r²SCAN predicts that W at the (10-13)[1-210] symmetric tilt grain boundary in hcp Ru (substituting for Ru 2.3 Å from the boundary plane, one solute atom per 0.67 nm²) (remark: this method missed its lab check) has a dopant or impurity segregation energy, bulk Ru substitutional site as zero (negative if trapped) of -0.09 eV.